Simulation summary

With DFT (r2SCAN), we obtain for Ba3ZnO4 (R-3c) a maximum directional lattice thermal conductivity at 300 K from the Boltzmann transport equation with r2SCAN of 1.91 W/(m K).
Calculations on Sc4Hf3O12 (P-1) with DFT (r2SCAN) yield a maximum directional lattice thermal conductivity at 300 K from the Boltzmann transport equation with r2SCAN of 3.34 W/(m K).
With DFT (r2SCAN), we obtain for BiTiNbO6 (Pna21) (temperature: 300) a maximum directional lattice thermal conductivity at 300 K from the Boltzmann transport equation with r2SCAN of 2.65 W/(m K), an average lattice thermal conductivity κ_L at 300 K without isotope scattering (Boltzmann transport equation, r2SCAN) of 1.86 W/(m K), a four-phonon contribution to the total scattering rate of heat-carrying phonons at 300 K (BTE, r2SCAN) of 17.5 %, a mean free path above which phonons carry half of the heat at 300 K (Boltzmann transport, r²SCAN) of 2.2 nm, a lattice thermal conductivity κ_a at 300 K from r2SCAN BTE calculations of 1.49 W/(m K) and a lattice thermal conductivity along the b axis at 300 K (BTE, r2SCAN) of 1.40 W/(m K).
With DFT (r2SCAN), we obtain for Gd4Te7 (P-42m) (temperature: 300) (remark: without scattering by electrons or spins; metallic, and in good metals electrons carry most of the heat; the lattice part leaves out scattering by electrons, so may be too high) a maximum directional lattice thermal conductivity at 300 K from the Boltzmann transport equation with r2SCAN of 2.90 W/(m K), an average lattice thermal conductivity κ_L at 300 K without isotope scattering (Boltzmann transport equation, r2SCAN) of 2.72 W/(m K), a lattice thermal conductivity κ_a at 300 K from r2SCAN BTE calculations of 2.90 W/(m K), a lattice thermal conductivity along the b axis at 300 K (BTE, r2SCAN) of 2.90 W/(m K) and a phonon thermal conductivity along the c axis at 300 K from r2SCAN Boltzmann transport calculations of 2.19 W/(m K).
With DFT (r2SCAN), we obtain for SrPdTeO6 (P312) a maximum directional lattice thermal conductivity at 300 K from the Boltzmann transport equation with r2SCAN of 12.47 W/(m K).
With DFT (r2SCAN), we obtain for scheelite ZrGeO4 a maximum directional lattice thermal conductivity at 300 K from the Boltzmann transport equation with r2SCAN of 15.13 W/(m K).
Calculations on Lu3Sb5O12 (I-43m) with DFT (r2SCAN) yield a maximum directional lattice thermal conductivity at 300 K from the Boltzmann transport equation with r2SCAN of 1.25 W/(m K).
With r2SCAN+rVV10, we obtain for Ce3Pt3Sb4 (I-43d) a maximum directional lattice thermal conductivity at 300 K from the Boltzmann transport equation with r2SCAN of 2.51 W/(m K).